At the HSE06-D3(BJ)//r²SCAN+rVV10 with a ωB97M-V cluster correction level, the etch step (*O)3SiBr + H2O(g) → (*O)2SiBr(OH) + *OH (H2O breaking the Si-O back bond) on α-cristobalite SiO2(101) with 4.9 single silanols per nm² (1.63 nm² cell) (remark: r2SCAN+rVV10 missed its lab check on barriers; a lower path may exist) shows an activation energy from the adsorbed state of 1.95 eV, a TS energy relative to isolated reactants of 1.35 eV and a back-reaction barrier of 0.28 eV.
According to HSE06-D3(BJ)//r²SCAN+rVV10 with a ωB97M-V cluster correction, the reaction PH2C(CH3)3(g) → PHC(CH3)3* + H* (dissociative adsorption) at the two atoms of one dimer (bare Si and bare Si) on otherwise Cl-passivated Si(001)-2×1 surface (2.36 nm² surface cell) (remark: r2SCAN+rVV10 missed its lab check on barriers) has an activation energy from the adsorbed state of 1.28 eV, an E_TS relative to separated reactants of -0.82 eV and a reverse barrier height E_b,rev of 1.58 eV.